First-principles data

zircon-type BNbO4 by r2SCAN -> hole mass (harmonic mean over directions) 1.919 m_e
orthorhombic CoNiGeSi [Pmn21] by PBE -> density of states within about 0.2 eV of the Fermi level 0.367 states/eV per atom